[r2SCAN+rVV10] Cmc21 Ge2ON2(100) on Pmc21 ScAlN2(100) [wurtzite (11-20)]: work of separation W_sep = 3.24 J/m2, minimum atom–atom distance between film and substrate = 1.81 Å, interfacial dipole energy = 2.45 eV
[r2SCAN+rVV10] I4/mmm In(001) on P4/mbm Hf3Si2(100), fit 2: work of separation W_sep = 2.47 J/m2, minimum atom–atom distance between film and substrate = 2.63 Å, ΔΦ (In relative to Hf3Si2) = 0.594 eV